Calculated properties

formula & space group & theory & colour CIELAB (L*) & colour CIELAB (a*) & colour CIELAB (b*) & colour CIELAB (C*) \\
\hline
Pt2Mo-type MoNi$_2$ & No. 71 & DFT-r2SCAN & 83 & -1 & -2 & 2 \\
Ba2In7Ge & P-4m2 & DFT-r2SCAN & 81 & 1 & -3 & 4 \\
LiCa2Ge3 & Pnnm & DFT-r2SCAN & 70 & -1 & -1 & 2 \\
orthorhombic Ti$_3$Ru$_4$Sn & No. 47 & DFT-r2SCAN & 81 & -1 & 0.00 & 1 \\